Simulation summary

formula	case	theory	remark	Bader charge on the kicked C atom before the kick [e]	pre-recoil average Bader net charge of the silicon atoms bonded to it [e]
4H-SiC(0001) with one H on each top Si atom	recoil ejection of C from the surface, PKA: C with 4 C–Si bonds to the surface, depth from topmost atom: 2.10 Å, direction: outward normal, cell: 0.98 nm², temperature: 0 K	r2SCAN	Bader's method divides the host's own bonds unreliably	-2.73	2.70